Computed values

compound & space group & system & method & result \\
\hline
Lu$_{3}$CaN$_{3}$ & Pm$\bar{3}$m & treated as non-magnetic & r2SCAN & bulk modulus 134 GPa \\
Mn2BiSb & P-3m1 & - & r2SCAN+rVV10 & largest atomic moment 4.01 μB; magnetisation 0.98 T; size of the spin polarisation at Fermi level 8 %; lead of parallel spins over the best other order 36 meV per magnetic atom \\
AgNO2 & Imm2 & - & HSE06 & computed band gap 2.7 eV \\
CsI$_3$Sc & P6$_3$/mmc & - & r2SCAN+rVV10 & density 4.69 g/cm³; energy above competing phases -7 meV/atom; cohesive energy 3.38 eV/atom; states at Fermi level 0.42 per eV per atom \\
Cu$_{9}$O$_{20}$P$_{4}$H$_{2}$ & P$\bar{1}$ & - & r2SCAN & largest atomic moment 0.68 μB; magnetisation 0.00 T; lead of parallel spins over the best other order -23 meV per magnetic atom \\
PdNa$_{2}$Br$_{5}$ & C2/c & - & r2SCAN+rVV10 & volume 27 Å³/atom \\
GaGd$_{3}$S$_{6}$ & P2$_{1}$/c & - & PBE & computed least direct gap 1.18 eV \\
FeIBrF & P4$_{2}$mc & - & r2SCAN+rVV10 & net moment 0.0 μB/atom \\
Ni$_{5}$YGeSi$_{2}$ & Cmcm & - & r2SCAN & density 6.88 g/cm³; energy above competing phases 24 meV/atom; cohesive energy 5.14 eV/atom; states at Fermi level 0.46 per eV per atom \\
CuLuS$_{2}$ & R$\bar{3}$m & - & r2SCAN+rVV10 & net moment 0.0 μB/atom \\
Cu(NO3)2 & P21/c & - & constrained RPA (on PBEsol's bands without spin) & repulsion U in the frontier d bands by constrained RPA 3.6 eV; ratio U/W of the frontier d bands by constrained RPA 3.02; ratio of the cost of moving an electron between two ions to its orbitals' spread by hopping 3.17 \\
MgHfN2 & R-3m & - & HSE06 & computed least direct gap 3.46 eV \\
W$_{2}$VNaO$_{8}$ & P2/c & - & r2SCAN+U & computed band gap 1.6 eV \\
MnO (manganous oxide) & Pbca & - & r2SCAN+U & computed least direct gap 1.24 eV \\
V$_{4}$C$_{2}$N & P2/c & treated as non-magnetic & r2SCAN & density 5.81 g/cm³; cohesive energy 6.33 eV/atom; states at Fermi level 0.691 per eV per atom \\
Na2FeIO6 & P21/c & - & r2SCAN & largest atomic moment 3.88 μB; magnetisation 0.00 T; lead of parallel spins over the best other order -61 meV per magnetic atom \\